Computed values

According to r2SCAN, Ge2SnSiO8 (Pmmm) (+1% uniaxial strain along [001]) has a conduction-band effective mass of 0.28 m_e.
According to r2SCAN, AsS (C2/c) (at 4.5 GPa) (remark: doubtful) has a conduction-band effective mass of 0.46 m_e.